According to TM, plutonium monoantimonide (PuSb) in P6_3/mmc, no. 194 has a ΔE_f of -0.7 eV per atom. Experiment gives PuSb (Fm-3m) a formation enthalpy of -150 kJ/mol (298 K).
According to GGA-PBEsol, ordered AgBSTe0.5Se0.5 in C2, no. 5 has a lowest ω_opt(Γ) (< 0 if imaginary) of 48.92 cm⁻¹, an orientationally averaged electronic relative permittivity ε_r,∞ of 10.21 and a long-wavelength index of refraction (isotropic average) of 3.195.
According to rev-vdW-DF2, ReMoTiS6 in Cm, no. 8 has an average DOS within approximately ±0.2 eV of the Fermi level of 0.208 states/eV per atom.
At the PET-OMAD-S (machine-learned potential) level, Ga5In2PAs6 in R3m, no. 160 shows a lowest ω_opt(Γ) (< 0 if imaginary) of 27.98 cm⁻¹.
According to r²SCAN, Sb4N6Se in Pnnm, no. 58 has a unit-cell parameter b of 8.616 Å, a c lattice constant of 8.123 Å, a calculated density of 4.633 g/cm^3, a nearest-neighbor distance averaged over all atoms of 2.006 Å, a shortest Se–X distance (X in the first shell) of 2.537 Å and a maximum first-shell bond length around selenium of 2.537 Å.
At the HSE level, Ge3Si in P21/m (+2% biaxial strain in the (001) plane, other dimensions held) shows a computed minimum direct band gap of 0.410 eV.
According to DFT-LDA, Pb3SSe2 in P-3m1 (+1.5% biaxial strain in the (0001) plane) (remark: without LO-TO splitting) has a highest-frequency Γ mode without LO–TO splitting of 199 cm⁻¹.
According to GGA-PBEsol, TiGe2O6 in P-31m has a bulk elastic modulus of 233 GPa.
According to HSE06@PBE, Al4Ga2Sb5As in Cm, no. 8 has a computed band-gap energy of 1.1 eV.
At the r²SCAN level, Si2C3 in R3m, no. 160 (at 6 GPa) (remark: doubtful: the cells may differ in a second way, such as a distortion that only some of them made, so their differences needn't come from the stated change) shows an average DOS within approximately ±0.2 eV of the Fermi level of 0.052 states/eV per atom.
At the SG4 level, Sn2W in Fddd, no. 70 shows an average DOS within approximately ±0.4 eV of the Fermi level of 0.450 states/eV per atom.
At the DFT-LDA level, WNb3C2N2 in P3m1, no. 156 shows a reflectance at 589 nm of 48.28 %, a refractive index n (λ = 589 nm) of 4.546, an optical extinction coefficient at a wavelength of 589 nm of 2.099, a refractive index n (λ = 193 nm) of 2.195 and an optical extinction coefficient at a wavelength of 193 nm of 2.357.
According to r2SCAN+D3(BJ)-ATM, C6H4INO2 in P-1, no. 2 (at 1.5 GPa) has an orientationally averaged effective hole mass (harmonic average) of 1.409 m_e.
According to PBEsol+DMFT, MnNi3Y2Ge4 in P-4m2, no. 115 has a largest paramagnetic-state d-shell local moment at long times of 2.944 μB and a largest instantaneous d-electron local moment of 3.257 μB.
According to M06-SX, triclinic magnesium pyrovanadate (-1.5% (001) biaxial strain) has a computed band-gap energy of 5.3 eV.
At the r²SCAN level, ordered BaMg0.75Zn0.25 in P4/mmm, no. 123 (-1.2% (001) biaxial strain) shows a unit-cell edge length a of 4.199 Å, a c lattice constant of 17.82 Å, a calculated density of 3.636 g/cm^3, a nearest-neighbor distance averaged over all atoms of 3.677 Å, a shortest Zn–X distance (X in the first shell) of 3.555 Å and a maximum first-shell bond length around zinc of 3.555 Å.